First-principles data

r2SCAN on r2SCAN+rVV10 geometries gives a surface Hf atom (bonded to 5 O and N, and to C of the adsorbate; 1.3 Å below the adsorbate-free surface's top heavy atom) beside intact adsorbed CO on amino-functionalized (001) facet of monoclinic-phase HfO2, carrying 3.8 NH2 bridges and 3.8 OH bridges per nm² (adsorption density 0.95 nm⁻²) (remark: the surface is metastable, as it has a lower form) a Bader charge of Hf (ground state) of 2.58 e and a Bader charge of Hf (with the core hole, counting its charge) of 2.72 e.